Relaxed structures from a DFT study of interstitial O near the interface of orthorhombic Hf0.5Zr0.5O2(100) on amorphous SiO2

They can include metastable forms and reference structures, such as a clean host or a free molecule. Learned potentials proposed many of the starting structures, and made any amorphous part.

A periodic cell (Hf25O175Si37Zr25, charge -2), relaxed in r2SCAN:
262
Lattice="11.3069 0 0 0.0483 11.343 0 0 0 25.8547" pbc="T T T"
O 9.674 7.989 0.003
O 11.176 10.255 0.013
O 6.711 1.067 0.14
O 2.865 6.005 0.164
O 4.929 7.642 0.232
O 7.25 8.84 0.246
O 9.292 1.886 0.27
O 0.34 6.787 0.3
O 4.864 4.129 0.38
O 2.43 10.919 0.365
Zr 2.389 1.845 0.967
Zr 9.094 4.13 0.953
Hf 1.08 4.986 0.977
Hf 3.544 9.317 1.098
Zr 11.285 8.606 1.197
Zr 4.628 5.835 1.32
Zr 6.818 10.7 1.278
Hf 10.446 0.61 1.432
Hf 5.882 2.788 1.352
Hf 8.214 7.4 1.405
O 8.783 10.739 1.713
O 4.226 1.604 1.763
O 10.898 3.689 1.814
O 6.585 6.194 1.844
O 1.854 8.436 1.866
O 0.925 1.087 2.438
O 7.663 3.325 2.414
O 1.998 3.413 2.434
O 5.303 10.078 2.4
O 8.88 5.612 2.575
O 9.897 7.929 2.555
O 6.453 1.027 2.714
O 3.168 5.576 2.661
O 4.144 7.907 2.663
O 11.023 10.239 2.666
O 0.674 6.124 2.913
O 5.26 4.047 2.979
O 7.466 8.674 2.952
O 3.001 10.715 2.993
O 9.763 1.626 3.074
Zr 4.583 0.523 3.634
Zr 0.235 2.861 3.628
Zr 2.414 7.321 3.645
Zr 7.044 5.127 3.666
Zr 9.257 9.697 3.731
Hf 7.92 1.828 4.009
Hf 3.407 4.082 4.046
Hf 10.29 6.303 4.033
Hf 5.638 8.593 3.979
Hf 1.252 10.884 3.979
O 3.462 1.995 4.434
O 10.317 4.25 4.505
O 5.801 6.532 4.452
O 1.235 8.791 4.476
O 8.065 11.113 4.482
O 0.488 1.282 4.991
O 5.044 10.347 5.027
O 7.264 3.571 5.054
O 2.726 5.815 5.132
O 9.545 8.094 5.052
O 1.648 3.56 5.239
O 8.453 5.836 5.222
O 10.716 10.365 5.228
O 6.144 1.317 5.289
O 3.928 8.083 5.264
O 9.149 2.038 5.686
O 4.666 4.26 5.706
O 0.172 6.519 5.706
O 6.929 8.809 5.664
O 2.469 11.09 5.691
Zr 2.271 1.823 6.328
Zr 9.073 4.097 6.33
Zr 4.544 6.348 6.317
Zr 0.068 8.629 6.277
Zr 6.826 10.925 6.297
Hf 10.329 0.635 6.557
Hf 8.094 7.445 6.617
Hf 3.639 9.693 6.63
Hf 5.859 2.891 6.692
Hf 1.334 5.117 6.721
O 6.415 6.231 7.103
O 1.915 8.588 7.119
O 8.672 10.77 7.072
O 4.121 1.761 7.176
O 10.894 3.979 7.2
O 0.775 1.125 7.539
O 9.871 7.992 7.636
O 7.613 3.472 7.735
O 3.118 5.675 7.696
O 5.399 10.248 7.669
O 11.027 10.223 7.789
O 6.548 1.177 7.908
O 8.772 5.732 7.87
O 4.247 7.992 7.873
O 1.951 3.406 7.965
O 9.671 1.675 8.25
O 0.733 6.343 8.313
O 7.493 8.56 8.334
O 5.218 3.971 8.417
O 3.053 10.83 8.353
Zr 6.935 5.238 8.939
Zr 2.482 7.441 8.91
Zr 9.216 9.783 8.861
Zr 4.762 0.671 8.964
Zr 11.259 2.836 9.042
Hf 1.208 10.845 9.102
Hf 10.206 6.554 9.224
Hf 5.681 8.722 9.329
Hf 3.389 4 9.395
Hf 7.94 1.877 9.487
O 1.157 8.8 9.632
O 5.661 6.608 9.668
O 8.114 11.207 9.835
O 10.443 4.594 9.862
O 0.825 1.259 9.994
O 3.481 1.971 9.983
O 2.727 5.817 10.251
O 9.604 8.289 10.277
O 5.11 10.493 10.306
O 10.66 10.578 10.346
O 7.39 3.717 10.446
O 8.426 6.077 10.427
O 5.979 1.541 10.466
O 9.762 2.361 10.579
O 3.854 8.2 10.579
O 1.608 3.57 10.718
O 0.06 6.708 11.015
O 6.865 8.867 10.963
O 4.741 4.286 11.06
O 2.165 10.786 11.127
Zr 9.091 4.365 11.446
Zr 2.15 1.558 11.511
Zr 4.49 6.369 11.463
Zr 0.155 8.835 11.468
Hf 9.776 0.448 11.749
Zr 6.749 11.028 11.698
O 7.971 1.464 11.81
Hf 1.182 5.318 11.827
Hf 8.249 7.738 11.926
Hf 6.027 2.949 12.112
O 6.421 6.404 12.168
Hf 3.358 9.544 12.289
O 8.509 10.351 12.325
O 1.802 8.312 12.362
O 0.185 1.513 12.549
O 10.841 4.037 12.561
O 2.964 5.82 12.801
O 3.385 0.822 12.984
O 8.797 5.87 12.985
O 10.021 8.17 12.952
O 10.944 10.452 13.017
O 5.185 10.308 13.132
O 5.974 1.201 13.185
O 4.607 7.675 13.238
O 1.885 3.218 13.291
O 7.521 3.816 13.257
Si 0.263 2.873 13.392
O 4.532 3.344 13.533
Si 6.107 7.202 13.604
O 7.29 8.256 13.661
Si 4.71 0.394 13.819
O 0.789 5.845 13.797
Si 10.359 9.331 14.042
Si 7.856 5.173 14.128
O 2.786 9.849 14.234
Si 2.276 6.118 14.309
Si 3.179 3.483 14.351
O 6.5 5.971 14.637
O 11.037 2.659 14.863
O 0.327 8.827 14.895
O 2.934 4.877 15.134
O 2.506 7.416 15.228
Si 1.917 8.932 15.207
O 9.215 9.637 15.159
O 4.706 0.599 15.453
O 2.863 2.355 15.489
O 8.747 5.004 15.479
O 0.408 0.284 15.989
Si 11.098 1.755 16.19
Si 4.09 1.803 16.369
O 5.086 3.098 16.533
O 9.548 7.372 16.481
O 9.547 1.546 16.617
Si 9.241 8.962 16.638
Si 9.437 5.779 16.719
O 1.839 9.539 16.748
O 10.832 5.025 17.074
Si 0.587 10.48 17.152
O 0.568 2.634 17.309
O 7.525 3.055 17.33
O 7.811 9.161 17.442
O 10.475 9.695 17.422
Si 6.054 3.55 17.741
O 3.657 1.405 17.894
Si 8.728 2.149 17.863
Si 11.107 3.807 18.117
O 6.102 5.13 18.136
O 8.644 5.564 18.104
O 0.877 11.335 18.51
O 8.099 0.92 18.692
O 9.76 3.083 18.709
Si 7.091 8.909 18.897
Si 7.34 5.794 18.987
O 5.574 2.732 19.054
O 5.478 9.069 19.194
Si 4.254 1.847 19.349
O 0.686 4.319 19.345
O 7.3 7.366 19.282
O 1.294 6.899 19.692
O 7.814 9.933 19.924
Si 8.459 0.044 19.995
Si 0.332 10.951 19.978
O 4.707 0.528 20.143
O 0.57 9.373 20.079
O 10.082 11.24 20.125
O 3.303 2.661 20.401
O 7.473 5.057 20.414
Si 1.172 5.433 20.376
O 3.099 8.73 20.424
Si 1.562 8.233 20.58
Si 4.707 8.796 20.619
O 2.639 5.099 20.932
O 1.008 0.448 21.133
O 5.084 4.365 21.207
O 7.968 0.863 21.272
Si 3.574 3.905 21.443
O 5.206 7.442 21.357
Si 4.689 0.164 21.726
Si 6.589 4.617 21.691
O 0.185 5.525 21.661
O 5.085 9.94 21.709
O 1.077 7.939 22.1
O 7.23 3.253 22.248
O 3.263 0.409 22.377
Si 7.237 1.659 22.436
Si 1.693 0.661 22.568
O 5.738 1.071 22.554
O 6.513 5.768 22.831
Si 0.459 6.619 22.839
Si 5.467 7.011 22.905
O 3.381 3.67 23.037
O 1.397 2.147 23.137
O 4.09 6.655 23.651
O 10.402 6.776 23.679
O 1.216 10.928 23.665
O 8.09 1.399 23.784
O 6.162 8.214 23.757
O 1.626 6.199 23.852
Si 2.501 2.856 24.145
Si 2.829 6.944 24.676
O 3.292 1.726 24.959
O 2.664 8.477 25.144
Si 7.912 1.909 25.287
Si 10.183 6.448 25.276
Si 5.86 8.674 25.266
Si 1.125 11.097 25.26
O 1.858 3.591 25.488
O 10.675 4.804 25.522
O 7.42 3.413 25.624
O 5.19 10.103 25.63
O 0.571 1.224 25.765
O 8.627 5.903 25.804

A periodic cell (Hf25O175Si37Zr25, charge +1, net moment 1 μB), relaxed in r2SCAN:
262
Lattice="11.3069 0 0 0.0483 11.343 0 0 0 25.8547" pbc="T T T"
O 11.179 10.278 0.027
O 6.726 1.065 0.152
O 2.864 6.008 0.167
O 4.937 7.652 0.219
O 7.256 8.837 0.247
O 9.302 1.876 0.28
O 0.327 6.772 0.315
O 4.87 4.107 0.4
O 2.44 10.918 0.369
Zr 2.426 1.842 0.94
Zr 9.108 4.116 0.928
Hf 1.083 4.963 0.92
Hf 3.55 9.292 1.038
Zr 11.292 8.607 1.171
Hf 5.914 2.771 1.349
Zr 4.643 5.838 1.278
Zr 6.831 10.691 1.26
Hf 10.466 0.61 1.427
Hf 8.23 7.399 1.387
O 8.799 10.734 1.737
O 4.255 1.589 1.773
O 10.912 3.682 1.818
O 6.593 6.194 1.848
O 1.857 8.443 1.876
O 7.693 3.319 2.423
O 2.03 3.418 2.43
O 5.322 10.089 2.4
O 0.938 1.092 2.463
O 9.915 7.926 2.549
O 8.898 5.608 2.573
O 4.162 7.923 2.648
O 6.492 1.021 2.738
O 3.228 5.59 2.67
O 11.043 10.234 2.68
O 0.708 6.119 2.934
O 5.295 4.016 3.005
O 7.487 8.67 2.963
O 3.011 10.724 3.033
O 9.79 1.613 3.111
Zr 4.601 0.511 3.608
Zr 0.265 2.856 3.602
Zr 7.061 5.115 3.632
Zr 2.422 7.33 3.602
Zr 9.272 9.699 3.707
Hf 5.649 8.593 3.946
Hf 7.954 1.813 4.008
Hf 3.432 4.079 4.008
Hf 10.308 6.302 3.997
Hf 1.258 10.887 3.975
O 3.486 1.985 4.452
O 10.329 4.238 4.51
O 5.823 6.531 4.462
O 1.244 8.796 4.497
O 8.092 11.099 4.525
O 0.51 1.289 5.046
O 9.574 8.094 5.05
O 5.068 10.339 5.029
O 7.303 3.559 5.062
O 2.755 5.816 5.126
O 1.676 3.562 5.224
O 8.468 5.834 5.211
O 6.179 1.3 5.326
O 3.945 8.084 5.254
O 10.709 10.389 5.269
O 4.689 4.252 5.712
O 0.177 6.52 5.717
O 6.961 8.811 5.676
O 2.47 11.083 5.725
O 9.166 2.012 5.766
Zr 2.304 1.808 6.272
Zr 9.111 4.088 6.281
Zr 4.584 6.347 6.266
Zr 0.078 8.634 6.258
Zr 6.859 10.893 6.274
Hf 10.378 0.635 6.61
Hf 5.879 2.889 6.644
Hf 1.372 5.144 6.643
Hf 8.128 7.427 6.575
Hf 3.658 9.677 6.595
O 6.439 6.227 7.107
O 1.933 8.557 7.125
O 4.149 1.743 7.167
O 10.953 3.966 7.165
O 8.683 10.839 7.187
O 0.84 1.136 7.636
O 9.886 7.971 7.645
O 7.641 3.432 7.732
O 3.155 5.658 7.696
O 5.409 10.239 7.662
O 8.791 5.694 7.838
O 11.052 10.22 7.822
O 1.996 3.403 7.925
O 4.288 7.983 7.861
O 6.551 1.155 7.967
O 0.753 6.274 8.339
O 7.512 8.567 8.338
O 9.774 1.733 8.441
O 5.254 3.955 8.418
O 3.075 10.81 8.373
Zr 4.743 0.669 8.909
Zr 0.177 2.92 8.937
Zr 6.954 5.223 8.907
Zr 2.506 7.443 8.871
Zr 9.216 9.747 8.881
Hf 1.234 10.829 9.132
Hf 10.209 6.444 9.171
Hf 3.429 4.071 9.318
Hf 5.702 8.701 9.279
Hf 7.936 1.935 9.35
O 5.705 6.621 9.683
O 1.219 8.785 9.657
O 10.324 4.386 9.814
O 3.51 1.979 9.929
O 8.27 11.263 10.057
O 0.571 1.217 10.177
O 9.588 8.173 10.243
O 2.727 5.84 10.254
O 10.736 10.383 10.339
O 5.135 10.486 10.264
O 7.327 3.702 10.43
O 8.413 5.989 10.405
O 3.889 8.216 10.548
O 6.146 1.5 10.591
O 1.606 3.557 10.615
O 4.647 4.295 11.044
O 11.307 6.572 11.017
O 6.996 8.973 10.975
O 9.241 2.23 11.101
O 2.279 10.887 11.132
Zr 4.46 6.411 11.448
Zr 0.105 8.666 11.447
Hf 10.305 0.578 11.544
Zr 2.255 1.611 11.511
Zr 9.062 4.306 11.505
Zr 6.622 11.009 11.593
Hf 1.242 5.288 11.849
Hf 8.219 7.557 11.85
Hf 5.918 3.093 12.13
O 6.385 6.343 12.166
O 1.799 8.272 12.3
Hf 3.351 9.509 12.289
O 10.895 3.994 12.515
O 8.425 0.433 12.666
O 0.407 1.527 12.675
O 2.995 5.864 12.827
O 9.871 8.221 12.894
O 10.786 10.445 12.926
O 3.487 1.098 12.984
O 8.796 5.818 13.005
O 6.06 1.29 13.117
O 5.126 10.429 13.07
O 8.148 10.57 13.108
O 7.504 3.798 13.239
O 4.634 7.749 13.187
O 1.95 3.375 13.277
Si 0.354 2.941 13.458
O 4.59 3.512 13.607
Si 6.104 7.197 13.595
O 7.302 8.226 13.571
Si 4.778 0.536 13.8
O 0.79 5.88 13.773
Si 10.278 9.338 14.03
O 2.713 9.933 14.143
Si 7.845 5.145 14.171
Si 2.265 6.178 14.322
Si 3.212 3.589 14.41
O 6.489 5.974 14.63
O 0.313 8.834 14.75
O 11.09 2.725 14.897
O 2.916 4.968 15.188
O 2.519 7.512 15.162
Si 1.877 9.002 15.151
O 9.196 9.594 15.199
O 4.758 0.7 15.419
O 2.883 2.412 15.476
O 8.731 4.985 15.504
O 0.355 0.298 15.976
Si 11.078 1.778 16.211
Si 4.105 1.866 16.386
O 9.579 7.341 16.474
O 9.514 1.607 16.576
O 5.067 3.179 16.555
Si 9.246 8.919 16.686
O 1.805 9.581 16.676
Si 9.44 5.757 16.758
O 10.827 4.986 17.081
Si 0.568 10.508 17.156
O 0.566 2.61 17.342
O 7.505 3.086 17.332
O 10.489 9.675 17.42
O 7.823 9.108 17.478
Si 6.049 3.591 17.779
O 3.666 1.416 17.881
Si 8.702 2.164 17.858
O 8.645 5.574 18.134
Si 11.1 3.784 18.151
O 6.109 5.163 18.191
O 0.89 11.334 18.509
O 8.085 0.91 18.652
O 9.743 3.07 18.721
Si 7.096 8.895 18.943
O 5.573 2.731 19.061
Si 7.358 5.802 19.05
O 5.477 9.032 19.188
Si 4.254 1.845 19.355
O 0.685 4.296 19.365
O 7.345 7.369 19.373
O 1.264 6.886 19.686
O 7.789 9.962 19.94
Si 8.453 0.065 19.977
Si 0.324 10.945 19.976
O 4.7 0.518 20.134
O 0.555 9.366 20.074
O 10.076 11.246 20.08
O 3.3 2.663 20.396
Si 1.169 5.425 20.381
O 3.083 8.711 20.393
O 7.501 5.028 20.454
Si 1.548 8.222 20.566
Si 4.687 8.77 20.605
O 2.642 5.108 20.933
O 0.998 0.437 21.135
O 7.995 0.922 21.241
O 5.093 4.365 21.2
Si 3.582 3.912 21.429
O 5.183 7.418 21.35
Si 4.69 0.141 21.716
Si 6.59 4.604 21.718
O 0.184 5.508 21.669
O 5.058 9.913 21.697
O 1.086 7.928 22.097
O 7.203 3.246 22.314
O 3.27 0.411 22.379
Si 7.241 1.647 22.433
O 5.759 1.021 22.547
Si 1.698 0.65 22.557
Si 0.453 6.614 22.828
O 6.501 5.761 22.852
Si 5.462 7.006 22.894
O 3.393 3.672 23.028
O 1.405 2.132 23.145
O 4.086 6.666 23.66
O 10.398 6.777 23.675
O 6.168 8.213 23.74
O 1.226 10.922 23.669
O 8.1 1.366 23.784
O 1.605 6.193 23.869
Si 2.519 2.849 24.119
Si 2.818 6.935 24.661
O 3.316 1.732 24.961
O 2.647 8.467 25.157
Si 5.877 8.675 25.24
Si 7.927 1.894 25.274
Si 10.183 6.444 25.259
Si 1.135 11.104 25.254
O 1.874 3.584 25.473
O 10.678 4.79 25.505
O 7.436 3.399 25.63
O 5.204 10.102 25.624
O 0.593 1.23 25.784
O 8.636 5.9 25.808
O 9.678 7.992 25.849

A periodic cell (Hf25O175Si37Zr25, charge +2), relaxed in r2SCAN:
262
Lattice="11.3069 0 0 0.0483 11.343 0 0 0 25.8547" pbc="T T T"
O 11.186 10.273 0.036
O 2.861 5.997 0.127
O 6.726 1.067 0.152
O 4.927 7.663 0.237
O 7.257 8.837 0.249
O 9.3 1.881 0.281
O 0.339 6.772 0.313
O 2.456 10.933 0.34
O 4.871 4.131 0.391
Zr 9.102 4.107 0.943
Zr 2.402 1.841 0.973
Hf 1.08 4.972 0.976
Hf 3.583 9.349 1.119
Zr 11.304 8.606 1.182
Hf 5.905 2.775 1.342
Zr 4.647 5.854 1.29
Zr 6.839 10.697 1.258
Hf 10.459 0.609 1.429
Hf 8.228 7.394 1.391
O 8.8 10.733 1.732
O 4.245 1.591 1.771
O 10.912 3.675 1.825
O 6.596 6.192 1.846
O 1.876 8.443 1.861
O 7.682 3.314 2.424
O 2.019 3.403 2.441
O 5.323 10.08 2.398
O 0.937 1.082 2.463
O 9.915 7.922 2.546
O 3.183 5.58 2.63
O 8.894 5.603 2.575
O 6.48 1.022 2.734
O 4.165 7.909 2.67
O 11.042 10.229 2.68
O 0.695 6.119 2.923
O 5.283 4.035 2.989
O 7.489 8.663 2.964
O 3.013 10.703 2.99
O 9.787 1.609 3.109
Zr 4.609 0.511 3.62
Zr 0.251 2.847 3.625
Zr 7.062 5.11 3.642
Zr 2.425 7.321 3.623
Zr 9.273 9.693 3.715
Hf 7.95 1.807 4.015
Hf 3.429 4.076 4.003
Hf 10.299 6.301 4.008
Hf 5.662 8.582 3.963
Hf 1.258 10.879 3.979
O 3.486 1.982 4.439
O 10.327 4.237 4.511
O 5.824 6.523 4.461
O 1.247 8.792 4.483
O 8.087 11.094 4.518
O 0.51 1.278 5.045
O 5.067 10.332 5.023
O 7.298 3.553 5.06
O 2.759 5.807 5.11
O 9.572 8.089 5.051
O 1.676 3.554 5.224
O 8.469 5.828 5.214
O 6.173 1.293 5.318
O 3.946 8.073 5.262
O 10.718 10.382 5.266
O 4.686 4.243 5.703
O 0.188 6.52 5.706
O 6.962 8.805 5.679
O 2.485 11.079 5.701
O 9.167 2.006 5.76
Zr 2.306 1.804 6.279
Zr 9.107 4.08 6.294
Zr 4.585 6.336 6.278
Zr 0.076 8.629 6.267
Zr 6.857 10.889 6.282
Hf 10.376 0.629 6.619
Hf 5.873 2.882 6.649
Hf 1.368 5.135 6.647
Hf 8.126 7.42 6.588
Hf 3.658 9.671 6.602
O 6.439 6.221 7.105
O 1.931 8.554 7.119
O 4.149 1.733 7.162
O 10.952 3.962 7.162
O 8.684 10.829 7.179
O 0.843 1.127 7.632
O 9.889 7.962 7.645
O 7.638 3.423 7.73
O 3.15 5.653 7.689
O 5.409 10.231 7.659
O 8.787 5.687 7.841
O 11.05 10.215 7.822
O 1.994 3.397 7.923
O 4.284 7.976 7.864
O 6.549 1.148 7.962
O 0.751 6.268 8.334
O 7.511 8.559 8.341
O 9.773 1.726 8.436
O 5.25 3.95 8.411
O 3.073 10.806 8.367
Zr 4.747 0.659 8.919
Zr 0.178 2.912 8.945
Zr 6.953 5.212 8.916
Zr 2.503 7.436 8.877
Zr 9.215 9.743 8.887
Hf 1.234 10.825 9.139
Hf 10.209 6.434 9.177
Hf 3.428 4.06 9.326
Hf 5.697 8.691 9.285
Hf 7.934 1.923 9.357
O 5.702 6.609 9.679
O 1.217 8.781 9.651
O 10.319 4.375 9.81
O 3.51 1.971 9.926
O 8.252 11.247 10.043
O 0.57 1.213 10.177
O 9.586 8.167 10.243
O 2.729 5.833 10.253
O 10.731 10.381 10.339
O 5.143 10.477 10.262
O 7.329 3.694 10.427
O 8.415 5.981 10.409
O 3.889 8.208 10.547
O 6.148 1.493 10.593
O 1.61 3.551 10.613
O 4.65 4.287 11.043
O 11.309 6.563 11.013
O 6.978 8.937 10.982
O 9.238 2.216 11.104
O 2.279 10.88 11.13
Zr 0.11 8.662 11.447
Zr 2.256 1.604 11.516
Zr 9.062 4.297 11.51
Zr 4.461 6.404 11.451
Hf 10.304 0.563 11.566
Zr 6.632 10.997 11.606
Hf 1.248 5.287 11.853
Hf 8.227 7.548 11.85
Hf 5.918 3.081 12.137
O 6.385 6.341 12.169
O 1.804 8.257 12.294
Hf 3.349 9.505 12.301
O 10.9 3.991 12.503
O 8.447 0.404 12.681
O 0.411 1.523 12.676
O 3.001 5.863 12.833
O 9.884 8.202 12.894
O 10.838 10.417 12.919
O 8.218 10.452 12.947
O 3.499 1.087 12.979
O 8.794 5.812 13.007
O 6.072 1.277 13.125
O 5.129 10.42 13.077
O 7.506 3.792 13.237
O 4.636 7.75 13.192
O 1.954 3.37 13.274
Si 0.356 2.941 13.453
O 4.591 3.503 13.608
Si 6.101 7.187 13.601
O 7.304 8.218 13.59
Si 4.786 0.528 13.81
O 0.794 5.876 13.774
Si 10.284 9.331 14.022
O 2.697 9.923 14.145
Si 7.846 5.136 14.175
Si 2.267 6.173 14.33
Si 3.214 3.582 14.414
O 6.489 5.966 14.632
O 0.301 8.815 14.767
O 11.076 2.736 14.885
O 2.919 4.962 15.19
O 2.515 7.508 15.171
Si 1.866 8.996 15.165
O 9.188 9.617 15.171
O 4.753 0.69 15.426
O 2.883 2.403 15.474
O 8.732 4.982 15.504
O 0.349 0.309 15.961
Si 11.074 1.791 16.201
Si 4.1 1.858 16.392
O 9.549 7.358 16.453
O 9.514 1.622 16.574
O 5.068 3.167 16.559
Si 9.221 8.938 16.666
O 1.784 9.589 16.683
Si 9.435 5.773 16.752
O 10.829 5.017 17.074
Si 0.545 10.525 17.147
O 0.572 2.632 17.318
O 7.503 3.085 17.351
O 10.462 9.696 17.403
O 7.799 9.132 17.452
Si 6.043 3.586 17.785
O 3.653 1.418 17.889
Si 8.715 2.176 17.864
Si 11.111 3.806 18.132
O 8.639 5.585 18.126
O 6.098 5.161 18.186
O 0.8 0.023 18.496
O 8.121 0.913 18.661
O 9.759 3.091 18.713
Si 7.09 8.913 18.925
Si 7.347 5.813 19.034
O 5.559 2.735 19.071
O 5.476 9.072 19.19
O 0.713 4.313 19.337
O 7.322 7.382 19.341
Si 4.236 1.853 19.362
O 1.284 6.909 19.669
O 7.812 9.958 19.926
Si 8.465 0.064 19.987
O 0.573 9.384 20.047
Si 0.328 10.961 19.974
O 10.087 11.257 20.148
O 4.666 0.528 20.154
O 3.286 2.678 20.406
O 7.492 5.051 20.447
Si 1.181 5.444 20.354
O 3.093 8.735 20.418
Si 1.557 8.242 20.553
Si 4.699 8.802 20.608
O 2.649 5.136 20.929
O 1.043 0.44 21.122
O 7.968 0.914 21.242
O 5.093 4.367 21.223
O 5.204 7.443 21.343
Si 3.575 3.932 21.426
O 0.179 5.523 21.633
Si 4.693 0.16 21.735
Si 6.598 4.616 21.714
O 5.075 9.934 21.713
O 1.069 7.947 22.082
O 7.226 3.264 22.309
O 3.283 0.414 22.437
Si 7.241 1.665 22.43
Si 1.706 0.641 22.559
O 5.75 1.061 22.559
Si 0.443 6.622 22.794
O 6.509 5.775 22.852
Si 5.48 7.024 22.88
O 3.358 3.704 23.029
O 1.403 2.113 23.176
O 4.09 6.69 23.638
O 10.397 6.765 23.664
O 1.214 10.91 23.664
O 8.101 1.378 23.782
O 1.601 6.196 23.831
O 6.167 8.223 23.751
Si 2.505 2.871 24.119
Si 2.814 6.925 24.62
O 3.354 1.795 24.984
Si 10.191 6.435 25.244
O 2.626 8.439 25.183
Si 1.129 11.103 25.247
Si 7.926 1.899 25.27
Si 5.869 8.678 25.25
O 1.856 3.589 25.488
O 10.69 4.79 25.525
O 7.43 3.402 25.638
O 5.196 10.105 25.64
O 0.595 1.23 25.783
O 8.649 5.892 25.808
O 9.691 7.98 25.848
